Calculated properties

DFT (r2SCAN) gives LaZr2Pt2 [I4/mmm] an E_f of -0.97 eV/atom.
r²SCAN+rVV10 predicts that Cu2ZrSe3 [P21/m] has a CBM effective mass of 0.67 mₑ.
DFT (r2SCAN) predicts that BaMgAu2Ga2 [P-3m1, trigonal] has an interband imaginary permittivity ε″ at 0.5 eV of 17, an interband imaginary permittivity ε″ at 0.75 eV of 12, an interband imaginary permittivity ε″ at 1 eV of 18, an interband imaginary permittivity ε″ at 1.25 eV of 23, an interband imaginary permittivity ε″ at 1.5 eV of 19 and an interband imaginary permittivity ε″ at 2 eV of 15.
DFT (r2SCAN) predicts that Ta4SnC2P [P-6m2, hexagonal] has a shortest Ta–C bond length of 2.18 angstrom, a shortest Ta–P bond length of 2.56 angstrom and a shortest Ta–Sn bond length of 2.97 angstrom.